Computed values

We ran DD-PBE0 on HSE06 geometries on interstitial Fe next to interstitial H in diamond cubic Si [Fd-3m] (charge 0, spin 3/2, about Cs symmetry, nucleus: Si with 3 Si at 2.36 to 2.42 Å and 1 Fe at 2.44 Å, 2.44 Å from the atom with the most spin) (remark: the isotropic part lacks core polarization) and found that its isotropic part of the ²⁹Si hyperfine tensor is -26.3 MHz and its b(²⁹Si) (A∥ = a + 2b) is -6.18 MHz. We ran PBEsol on HSE06 geometries on N at an interstitial site complexed with N at an interstitial site (Nᵢ–Nᵢ) in 4H-SiC [P6₃mc] (4H polytype, charge -1, spin 1/2, about C1 symmetry, nucleus: Si with 4 C at 1.90 to 1.99 Å and 1 N at 1.97 Å, 1.97 Å from the atom with the most spin) (remark: this charge is never the stable one; the isotropic part lacks core polarization) and found that its isotropic part of the ²⁹Si hyperfine tensor is 8.60 MHz and its b(²⁹Si) (A∥ = a + 2b) is -1.98 MHz.